Simulation summary

Co1 Pd1 Zn2(110) surface in P4/mmm, 8.2 Å thick layer / GGA-PBEsol / surface energy per unit area: 1.74 J m⁻²
Ge2 Mo2 Ru3 Si3 in P2/m, point defect Ge_Si× (next to 2 Ge, 4 Mo, 4 Ru and 4 Si), cell size N_atoms = 30 / r²SCAN / density of states N(E) averaged over approximately EF ± 0.4 eV: 0.585 states/eV per atom
As1 Co1 O6 Sr1(11-20) surface in P312, 4.9 Å thick layer / PBEsol+SOC (remark: doubtful: it includes the strain energy of another functional's geometry) / surface energy per unit area: 0.68 J m⁻²
ZrV6Sn4 in C2/m / r²SCAN / length of lattice vector a: 9.501 Å / lattice parameter b: 5.486 Å / unit-cell edge length c: 7.908 Å
In2 Te1(100) surface in Cmcm, 8.7 Å thick layer / GGA-PBEsol / surface energy per unit area: 0.34 J m⁻²
Ag3 Al1 Ca2 Sn4 in P-4m2 / r²SCAN+rVV10 / density of states N(E) averaged over approximately EF ± 0.4 eV: 0.203 states/eV per atom
Co5 Fe2 Ni2 Pd3 in C2/m / GGA-PBEsol / density of states N(E) averaged over approximately EF ± 0.4 eV: 0.979 states/eV per atom / DOS spin polarization near EF: -63.29 % / maximum atom-resolved spin moment: 2.892 μ_B / formation energy referenced to the C2/m phases of Fe₂Co₅Ni₅ and Fe₂Co₅Pd₅: 8.708 meV/atom
Sc2HfB6 in P6/mmm, (10-10) surface, 4.7 Å film / r²SCAN / surface energy per unit area: 3.07 J m⁻²
Ga2Al2AsSb3 in Pm, Te substituting for As (next to 1 Al and 3 Ga), 1 in 4 / HSE06 / calculated max. energy gap near EF: 1.035 eV / calculated energy gap between occupied and unoccupied states: 0.000 eV
Au1 Mg4 Zn3(10-10) surface in R-3m, 5.3 Å thick layer / HSE03 / density of states N(E) averaged over approximately EF ± 0.2 eV: 0.364 states/eV per atom
Sr4CaTe5 in I4/mmm / HSE06 / calculated min. direct gap: 2.493 eV
Bi2 Ca1 O6 Zr1 in R3, point defect Sn_Bi (site 2 of 2), substituted fraction x = 1/8 / HSE06 / substitution energy: 0.71 eV
SnTe in P-3m1, neutral F interstitial, 36-atom cell / r²SCAN / maximum atomic displacement in the host lattice: 0.344 Å
Ag14 Ga1 Ge1 in Amm2, point defect Gaᵢ×, cell size N_atoms = 32 / r²SCAN / maximum atomic displacement in the host lattice: 1.495 Å
ordered RhAl₀.₆₂₅Ga₀.₃₇₅ in P1 / PET-OMAD-S+D3(BJ) (machine-learned potential) / speed of sound (shear waves, polycrystal): 2.724 km s⁻¹ / θD^el: 385.4 K
Ir3In7 in Im-3m, neutral Ir-on-In antisite (7-fold site), 40-atom cell, Ir-rich / r²SCAN+rVV10 (remark: doubtful) / energy of formation: 0.88 eV
Cl1 H1 Li2(11-20) surface in R-3m, 8.3 Å thick layer / PET-OMat-S+D3(BJ) (machine-learned potential) / surface energy per unit area: 0.51 J m⁻²
ordered CaCuAs₀.₅Sb₀.₅(11-20) surface in P-6m2, 8.6 Å thick layer / HSEsol / calculated band-gap energy: 1.23 eV
Al1 Cr1 Pt2 in P4/mmm, point defect Cr_Al×, 32-atom cell, chemical potentials of the pure elements / r²SCAN (remark: doubtful: the run may have ended in a false, metastable or unconverged electronic or spin state) / energy of formation: 2.00 eV
Br2 Ca3 Cu2 O4 in I4/mmm / TM / density of states N(E) averaged over approximately EF ± 0.4 eV: 0.144 states/eV per atom
Ge1 Ni1 Ru2 Si2(110) surface in P4/mmm, 8.4 Å thick layer / GGA-PBEsol / calculated band-gap energy: 0.00 eV
Cd3 Hg2 S6 Zn1 in P3m1 / HSE06 / calculated max. energy gap near EF: 1.303 eV / calculated energy gap between occupied and unoccupied states: 1.303 eV
P2 Pb2 Se6 Sn1 in P3 / GGA-PBEsol / speed of sound (shear waves, polycrystal): 1.327 km s⁻¹ / θD^el: 147.7 K
Co1 Mn2 Ni9 Pd3 in Cm / PET-OMat-S (machine-learned potential) / speed of sound (shear waves, polycrystal): 2.801 km s⁻¹ / θD^el: 405.8 K